First-principles data

hexagonal Li3P (P63/mmc), -2% biaxial strain in the (0001) plane; PET-OMat-S (machine-learned potential); strain energy: 4.606 meV per atom; mean biaxial stress (tension positive): -2.630 GPa
rock-salt CaO, uniaxial strain ∥ [111]: +0.8%; PET-MAD-S 1.6+D3(BJ) (machine-learned potential); strain energy: 0.461 meV per atom; uniaxial stress σ (positive in tension): 1.422 GPa